First-principles data

- diamond-cubic Ge (Fd-3m), N on Ge's site next to a vacancy of Ge, at the measured lattice, charge -2, spin 1/2, about Cs symmetry, nucleus: Ge with 4 Ge at 2.46 to 2.53 Å, 2.53 Å from the atom with the most spin, mean of 2 alike: PBEsol on HSE06 geometries (remark: probably depends on the cell's size; sensitive to the k-mesh; the isotropic part lacks core polarization) isotropic hyperfine coupling A_iso of the ⁷³Ge nucleus -22.7 MHz, ⁷³Ge dipolar hyperfine constant T (A∥ = a_iso + 2T) -2.79 MHz